Simulation summary

| formula | case | method | remark | segregation energy from a substitutional site in bulk Ir (negative if bound) (most stable site) [eV] |
|---|---|---|---|---|
| F solute at the Σ9(114)[1-10] STGB in fcc Ir | solute coverage of one atom per 1.25 nm² | PBEsol | the same calculation in r2SCAN missed its lab check | -1.57 |